First-principles data

tetragonal AuRuZrMg (space group P4mm)
functional: r²SCAN
formation energy from the elements: -0.52 eV per atom

monoclinic Nb2Mg3O8 (space group C2/m), -1.5% uniaxial strain parallel to [001]
functional: HISS
lowest zone-centre optic mode frequency (negative when imaginary): 128.1 cm⁻¹